{"compound": "vitreous LaAlO₃", "system": "reaction Al-O + HCl → Al-Cl + H-O of one molecule with one Al-O bond, product end of the path, representative 1.79 Å Al–O bond, Al with 4 O, departing O with 2 Al and 1 La at 93° and 126° to the bond", "method": "r2SCAN+rVV10", "remark": "a learned potential made the glass; other bonds change too; the molecule falls apart with no barrier; the attacked bond doesn't fully break", "distance between the attacked Al and the leaving O [angstrom]": 1.95, "d(Al–Cl) between the attacked atom and the Cl from the molecule [angstrom]": 2.64, "distance of the transferred hydrogen atom from the molecule's chlorine atom [angstrom]": 2.68, "distance of the transferred hydrogen atom from the leaving oxygen atom [angstrom]": 1.00}
{"compound": "amorphous In-Ga oxide (In:Ga = 1:5)", "system": "O atom (of a hydroxyl; neighbours Ga at 1.84 Å (which has 4 O), Ga at 1.95 Å (4 O); H at 1.002 Å; 1.0 Å from the defect) at an O vacancy holding two H (charge +2; as one H on metal and a hydroxyl; the missing O was bonded to 3 Ga; nearest metals Ga at 1.8 Å, Ga at 2.1 Å, Ga at 2.1 Å, Ga at 3.1 Å and Ga at 3.6 Å)", "method": "HSE06 ΔSCF on r2SCAN geometries", "remark": "a learned potential made the glass; without the cell's charged background, about 0.2 eV higher per unit of positive charge", "ΔE_B(O 1s) with respect to the pristine-film O average [eV]": 1.54}
{"compound": "aqueous etch step in which HF₂⁻ breaks the Si-O bond of the Si(CH₂CH₂CF₃)(CH₃)₂-OSiH₃ cluster (a model for a silylated oxide or low-k layer)", "system": "associative attack at 1 molar etchant, with 3 more water molecules included explicitly", "method": "r2SCAN-D4/SMD//B3LYP-D4", "remark": "this method missed its lab check; the change with temperature is unreliable", "log10 of the per-bond transition state theory rate in s⁻¹ at 80 °C in 1 M etchant": -1.2}
{"compound": "HfO₂(-111) (monoclinic, hydroxylated, 2.3 terminal OH nm⁻² + 2.3 bridging OH nm⁻²)", "system": "N atom (bonded to 2 C and Si, and to Hf of the surface) of intact adsorbed SiH2(NMe2)2, surface coverage 0.76 nm⁻²", "method": "r2SCAN ΔSCF on r2SCAN+rVV10 geometries", "remark": "its lab check passed, but had no case like this; a bond of the surface opens", "N 1s binding energy (referenced to the vacuum level of the adsorbate-free surface, calibrated to one measured line) [eV]": 403.80}